ZnGa2ZrN4 (R3m, No. 160) by r2SCAN+rVV10 -> net magnetization 0.00 μ_B/atom
BaPb(BO3)2 (R-3, No. 148) by r2SCAN -> net magnetization 0.00 μ_B/atom
SrPdN (P4_2/mmc, No. 131) by r2SCAN -> net magnetization 0.00 μ_B/atom
LiFe2Rh2P12 (C2/m) by r2SCAN -> net magnetization 0.00 μ_B/atom
Zn2H3(BF4) (C2, No. 5) by HSE06+D3 -> net magnetization 0.00 μ_B/atom
ZnBr2 (R-3m) by r2SCAN+rVV10 -> net magnetization 0.00 μ_B/atom
SrPtGa3 (Cmcm, No. 63) by r2SCAN -> net magnetization 0.00 μ_B/atom
Cs2PdBr4 (P4/mmm, No. 123) by r2SCAN+rVV10 -> net magnetization 0.00 μ_B/atom
Rb3(N3)F2 (C2/m, No. 12) by r2SCAN -> net magnetization 0.00 μ_B/atom
BaSbS2F (P2_1, No. 4) by r2SCAN+rVV10 -> net magnetization 0.00 μ_B/atom
KMnP (P4/nmm, No. 129) by r2SCAN+rVV10 -> net magnetization 0.00 μ_B/atom
SbOCl (P2_1/m, No. 11) by r2SCAN+rVV10 -> net magnetization 0.00 μ_B/atom
NaBaLaH6 (P3, No. 143) by r2SCAN+rVV10 -> net magnetization 0.00 μ_B/atom
Ba(OH)Cl (P6_3mc, No. 186) by r2SCAN -> net magnetization 0.00 μ_B/atom
Nb2Te3 (C2/m, No. 12) by r2SCAN+rVV10 -> net magnetization 0.00 μ_B/atom
RbNaSb2S4 (P2/c, No. 13) by r2SCAN+rVV10 -> net magnetization 0.00 μ_B/atom
BiZr3F15 (R3m) by r2SCAN -> net magnetization 0.00 μ_B/atom
Zr2Ru (I4/mmm) by r2SCAN -> net magnetization 0.00 μ_B/atom
Na2BiCuCl6 (R3, No. 146) by r2SCAN -> net magnetization 0.00 μ_B/atom
AgSn3SbTe5 (R3m) by r2SCAN+rVV10 -> net magnetization 0.00 μ_B/atom
Rh3S4 (C2/m, No. 12) by r2SCAN -> net magnetization 0.00 μ_B/atom
Li2HfWO6 (R3, No. 146) by r2SCAN -> net magnetization 0.00 μ_B/atom
ZrIBr (Pnma) by vdW-DF3-opt2 -> net magnetization 0.00 μ_B/atom
RaCuP (P6_3/mmc, No. 194) by r2SCAN+rVV10 -> net magnetization 0.00 μ_B/atom
Sr2Ca3Ga5Si5 (P-6m2, No. 187) by r2SCAN+rVV10 -> net magnetization 0.00 μ_B/atom
NbTeI (C2/m, No. 12) by r2SCAN+rVV10 -> net magnetization 0.00 μ_B/atom
rutile TaO2 by r2SCAN -> net magnetization 0.00 μ_B/atom
Pb(OH)2 (Fdd2, No. 43) by r2SCAN+rVV10 -> net magnetization 0.00 μ_B/atom
PbCd(CO3)2 (R-3, No. 148) by r2SCAN -> net magnetization 0.00 μ_B/atom
Ti2H5 (R-3m, No. 166) by r2SCAN -> net magnetization 0.00 μ_B/atom
KNiC2 (P4/mmm, No. 123) by r2SCAN+rVV10 -> net magnetization 0.00 μ_B/atom
La2O(IO3)(IO4) (Pc) by r2SCAN+rVV10 -> net magnetization 0.00 μ_B/atom